We ran HSE06 on GaGeO2(PO4) [P1] and found that its computed band gap is 5.83 eV.
We ran PBEsol on ZrTi2O [Cmmm] and found that its resistivity at 300 K of a square wire 8 nm wide is 35.6 μΩ cm.
We ran r2SCAN+rVV10 on Bi2TeI [R-3m] and found that its volume is 37.8 Å³ per atom.
We ran r2SCAN on antimony phosphide [Fm-3m] and found that its mean absorption of a small sphere in water from 700 to 1350 nm is 1.0 μm² per μm³ and its mean absorption of a small sphere in water from 400 to 700 nm is 4.0 μm² per μm³.
When ThNiRhH [P-6m2] is calculated with r2SCAN, the volume is 15.2 Å³ per atom.
When strontium gallium tantalate [I4/m] is calculated with PBEsol, the magnetic moment is 0.00 μB per atom.
When zirconium vanadate [Pa-3] is calculated with r2SCAN, the magnetic moment is 0.00 μB per atom.
We ran r2SCAN on Zr2CBi [P63/mmc] and found that its density is 8.90 g/cm³, its cohesive energy is 6.08 eV/atom and its states at Fermi level is 0.454 per eV per atom.